Computed values

Experiment gives unstrained MnSi (B20, P213) an ordered moment of 0.4 μB (for Mn, approximate, helical ordered state). When MnSi (P213) (on the lattice of MnGe) is calculated with r2SCAN+rVV10, the N(E) within ~0.2 eV of EF is 0.440 states/eV per atom, the spin polarization near EF is -14.99 % and the highest spin moment of any atom is 2.601 Bohr magnetons.

Experiment gives ZrN (Fm-3m) a shear modulus of 159 GPa (NaCl type), a Young's modulus of 510 GPa (fcc), a C11 of 471 GPa (rock salt) and a C12 of 88 GPa (rock salt). When cubic zirconium mononitride is calculated with DFT-r2SCAN, the N(E) within ~0.2 eV of EF is 0.327 states/eV per atom, the Fermi velocity averaged over the Fermi surface is 10.39 10⁵ m/s, the Hill-averaged shear modulus GH is 157.0 GPa, the VRH-averaged elastic modulus E is 393.3 GPa, the C11 is 562.6 GPa and the C12 is 116.3 GPa.